DFT results

Tl2TeS4 (I4/m) | mBJ (remark: doubtful) | directionally averaged hole effective mass (harmonic mean): 2.340 m_e
Mg2Zn3S4Se (R3m) | AK13 | directionally averaged hole effective mass (harmonic mean): 0.584 m_e
HfSn2S3Se3 (P3m1) | EV93 | directionally averaged hole effective mass (harmonic mean): 0.377 m_e
AgPbAlTe3 (Cm) | PBEsol+SOC | directionally averaged hole effective mass (harmonic mean): 0.791 m_e
Cu2CdCl4 (P-42m) | r2SCAN+D3(BJ) | directionally averaged hole effective mass (harmonic mean): 1.902 m_e
Ga3BP3As (Amm2) | rev-vdW-DF2 | directionally averaged hole effective mass (harmonic mean): 0.194 m_e
ZrAuGa (F-43m) | WC (remark: doubtful) | directionally averaged hole effective mass (harmonic mean): 0.273 m_e
YScIn2N4 (P2/m) | DFT-PBEsol (remark: doubtful) | directionally averaged hole effective mass (harmonic mean): 0.412 m_e
Cu2TeI5Br (P1) | HSE06+D3(BJ) (remark: doubtful) | directionally averaged hole effective mass (harmonic mean): 0.646 m_e
ordered Mg0.5Hg0.5Se0.75S0.25 (Pm) | DFT (r2SCAN) (remark: doubtful) | directionally averaged hole effective mass (harmonic mean): 0.615 m_e
MgV2S5O (Cm) | DFT (r2SCAN) (remark: doubtful) | directionally averaged hole effective mass (harmonic mean): 1.169 m_e
ordered Cd0.25Hg0.25Zn0.5S (I-42m) | EV93 | directionally averaged hole effective mass (harmonic mean): 0.387 m_e
Rb4HClBr2 (P2/m) | DFT (r2SCAN) (remark: doubtful) | directionally averaged hole effective mass (harmonic mean): 4.985 m_e
MgGa2S3Se (P1) | DFT-PBEsol | directionally averaged hole effective mass (harmonic mean): 0.581 m_e
Y5GaN6 (P2/m) | TASK | directionally averaged hole effective mass (harmonic mean): 0.436 m_e
ScAsS2 (P1) | DFT-PBEsol | directionally averaged hole effective mass (harmonic mean): 0.793 m_e | isotropic shear modulus μ (Hill approximation): 16.44 GPa | Young's modulus E in the Hill approximation: 43.10 GPa | Poisson's ratio (Hill): 0.311 | polycrystalline P-wave velocity: 4.231 km s⁻¹
Ti2Pt2SnSi (R3m) | DFT-PBEsol | directionally averaged hole effective mass (harmonic mean): 0.755 m_e | isotropic shear modulus μ (Hill approximation): 66.47 GPa | Young's modulus E in the Hill approximation: 175.6 GPa | single-crystal elastic constant C11: 259.3 GPa | single-crystal elastic constant C12: 118.2 GPa
Ga3Al2N2P3 (I-4m2) | DFT (r2SCAN) | directionally averaged hole effective mass (harmonic mean): 0.277 m_e
ordered KMgAs0.5P0.5 (P4mm), superlattice with 1/1 periodicity | DFT (r2SCAN) (remark: doubtful) | directionally averaged hole effective mass (harmonic mean): 0.727 m_e
MgHfF6 (C2/m) | DFT (r2SCAN) (remark: doubtful) | directionally averaged hole effective mass (harmonic mean): 3.451 m_e
CuYTe2 (I-42d) | DFT (LDA) | directionally averaged hole effective mass (harmonic mean): 1.680 m_e
Na4H2O2BrCl (Pm) | DFT (LDA) (remark: doubtful) | directionally averaged hole effective mass (harmonic mean): 1.019 m_e
ordered BeCl1.5I0.5 (Cm) | rVV10 (remark: doubtful) | directionally averaged hole effective mass (harmonic mean): 3.313 m_e
InPO4 (I4_1/amd) | DFT-PBEsol | directionally averaged hole effective mass (harmonic mean): 3.808 m_e | isotropic shear modulus μ (Hill approximation): 62.10 GPa | Young's modulus E in the Hill approximation: 163.8 GPa | single-crystal elastic constant C11: 238.2 GPa | single-crystal elastic constant C12: 39.92 GPa
BeZnTe2 (Cm) | DFT (r2SCAN) | directionally averaged hole effective mass (harmonic mean): 0.296 m_e | maximum zone-centre vibrational frequency of the computational cell: 460.0 cm^-1
Cu8SF6 (R-3) | AK13 | directionally averaged hole effective mass (harmonic mean): 2.054 m_e
MgBi2S6 (C2/m) | DFT-PBEsol | directionally averaged hole effective mass (harmonic mean): 1.254 m_e
Cs2InGaSe4 (C2) | SCAN+rVV10 | directionally averaged hole effective mass (harmonic mean): 1.195 m_e
AlGa2PAs2 (I-4m2) | DFT (LDA) | directionally averaged hole effective mass (harmonic mean): 0.171 m_e | isotropic shear modulus μ (Hill approximation): 47.71 GPa | Young's modulus E in the Hill approximation: 119.1 GPa | single-crystal elastic constant C11: 151.5 GPa | single-crystal elastic constant C12: 28.40 GPa
AgSr2Br5 (C2/c) | DFT (LDA) (remark: doubtful) | directionally averaged hole effective mass (harmonic mean): 0.906 m_e
BeCdGeS2O2 (C2) | DFT (LDA) | directionally averaged hole effective mass (harmonic mean): 0.634 m_e | BeCdGeO4–BeCdGeS4 mixing energy (I-4 endmembers as reference): 35.37 meV/atom
ordered Cd0.5Mg0.5S0.25Te0.75 (P3m1) | DFT (r2SCAN) | directionally averaged hole effective mass (harmonic mean): 0.364 m_e